Compound & Case & Theory & Remark & Result \\
\hline
W substituting for Ni at the coincidence interface of NiAl(110) with two sheets of graphene & substituting on the most compressed Ni site, one solute atom per 1.04 nm², matched at 9:20 surface cells, rotated by 30°, graphene strained by 0.8% and -1.2% & r2SCAN+rVV10 & not checked against measurements; an idealized interface, with no sites tried inside the graphene & solute segregation energy, referenced to a substitutional site in bulk NiAl (negative values favour segregation) 0.13 eV \\
Ge_Al at the Σ3 (111)[1-10] STGB in CsCl-type NiAl & solute coverage of one atom per 0.57 nm² & RPBE & not checked against measurements & energy of the solute at its most stable segregation site minus that on a substitutional site in bulk NiAl -0.31 eV \\
substitutional Cl on the Al sublattice at the NiAl(110)/N-terminated wurtzite AlN(000$\bar{1}$) coincidence interface & one solute atom per 0.93 nm², matched at 8:11 surface cells, rotated by 12.4°, AlN strained by 3.7% and -2.7% & r2SCAN meta-GGA & not checked against measurements; an idealized interface, with no sites tried inside the AlN; the solute relaxes over 1 Å off that site & energy of the solute at its most stable segregation site minus that on a substitutional site in bulk NiAl -3.31 eV \\
Ta substituting for Ni at the coincidence interface of NiAl(110) with bcc Ta(110) & one solute atom per 0.70 nm², matched at 2:3 surface cells, rotated by 0°, Ta strained by 0.1% and 0.1% & RPBE & not checked against measurements; an idealized interface, with no sites tried inside the Ta & energy of the solute at its most stable segregation site minus that on a substitutional site in bulk NiAl -1.04 eV \\
Cu in place of an interfacial Ni atom in the NiAl(110)/Ru(0001) coincidence cell & one solute per 0.93 nm² of interface, lattice-matched at 8:15 surface cells with a 30° twist, mismatch strain of -0.2% and -2.2% taken up by Ru & r2SCAN meta-GGA & not checked against measurements; an idealized interface, with no sites tried inside the Ru & energy of the solute at its most stable segregation site minus that on a substitutional site in bulk NiAl -0.36 eV \\